DFT results

We ran r²SCAN+rVV10 on 1L SiTe (SnS-type) with a neutral 180° domain wall (supercell of 6 cells with a pair of walls, initialized on a top-metal row) (remark: not checked against measurements; the gap closes, so it's sensitive to the k-mesh; the wall may be at a saddle, and functionals differ widely) and found that its wall energy (negative if stripes are preferred) is 95.59 meV/Å.
When an uncharged 180° domain wall in a CuInP2S6-type monolayer of CuInP2Se6 (at +2% biaxial strain, started between two rows of mobile ions, two walls per 4 cells) is calculated with DFT (LDA) (remark: not checked against measurements; the wall may be at a saddle, and functionals differ widely), the wall energy (negative if stripes are preferred) is -2.21 meV/Å, the wall width (from the steepest gradient between rows) is 5.7 Å and the peak polar displacement between the walls as a share of the uniform layer's is 1.02.
We ran r²SCAN+rVV10 on an uncharged 180° domain wall in an SnS-type monolayer of SnGeSe2 (Ge and Se above, Sn and Se below) (started on a row with an upper metal, two walls per 6 cells) (remark: not checked against measurements; the wall may be at a saddle, and functionals differ widely) and found that its wall energy (negative if stripes are preferred) is 117.32 meV/Å and its peak polar displacement between the walls as a share of the uniform layer's is 1.08.
When an uncharged 180° domain wall in an SnS-type monolayer of Pb2SSe (Pb and S above, Pb and Se below) (supercell of 10 cells with a pair of walls, initialized on a top-metal row) is calculated with r²SCAN+rVV10 (remark: not checked against measurements; the walls overlap; the wall may be at a saddle, and functionals differ widely), the wall energy (negative if stripes are preferred) is 2.89 meV/Å and the peak polar displacement between the walls as a share of the uniform layer's is 0.84.